We ran LDA on the point defect B_Si (site 1 of 5) in SnSi5C6 in #156 (1 out of 15) (remark: doubtful: it includes the strain energy of another functional's geometry) and found that its ΔE_sub is 2.04 eV.

When I substituting for Te in Mo2S2SeTe in P3m1 (1 in 4) is calculated with PBE+D3(BJ), the ΔE_sub is 0.75 eV.

We ran LDA on Bi substituting for Se (next to 3 Cd and 1 Zn) in CdZn2Se3 in P3m1 (1 in 12) and found that its ΔE_sub is 2.53 eV.

We ran SevenNet-l3i5 (machine-learned potential) on Be substituting for Al in wurtzite AlAs in P63mc (1 in 18) and found that its ΔE_sub is 0.67 eV.

When the point defect N_C in niobium hemicarbide in #164 (1 out of 9) is calculated with PBE, the ΔE_sub is -1.10 eV.

When the point defect As_Se (site 2 of 2) in elemental selenium in #5 (biaxial ε∥ = +2% on (11-20), doping level 1/24) is calculated with PET-OMAD-S (machine-learned potential), the ΔE_sub is 0.11 eV.

When the point defect Hf_Zr in ZrMoS4 in #59 (1 out of 4) is calculated with PBE+D3(BJ), the ΔE_sub is 0.00 eV.

When the point defect As_Te (site 6 of 6) in Mg3Cd5Se2Te6 in #8 (1 out of 18) is calculated with r2SCAN (remark: doubtful: it includes the strain energy of another functional's geometry), the ΔE_sub is 1.67 eV.